Simulation summary

## monoclinic GaScO3 (C2/m, monoclinic)
DFT (PBE) results
effective mass of electrons: 0.43 m₀

## orthorhombic Mg2Zn2SeTe3 (Fmm2, orthorhombic)
PET-OMAD-S (machine-learned potential) results
remark: without LO-TO splitting
top zone-centre optical mode: 279 cm^-1

## hexagonal Fe2CoNi (P-6m2, hexagonal), under biaxial strain of -1% in the (11-20) plane
DFT (PBEsol) results
perpendicular strain ε_⊥ along the (11-20) normal: 0.836 %

## orthorhombic Ca5Ga2As6 (Pbam, orthorhombic), under biaxial strain of +2.4% in the (100) plane
PBE0 results
calculated band gap: 1.45 eV

## tetragonal Pb2HfTiO6 (P4mm, tetragonal)
r2SCAN0 results
calculated band gap: 4.55 eV

## Al4HfZrC5 (R3m)
WC results
DOS within ~0.4 eV of E_F: 0.154 states/eV per atom

## rhombohedral Co2PdNi2 (R-3m, rhombohedral)
EAM (force field) results
B_0: 172 GPa

## cubic MgTlH3 (Pm-3m, cubic), ε_biax = +3% in the (110) plane, all other strains zero
DFT-LDA results
calculated band gap: 0.77 eV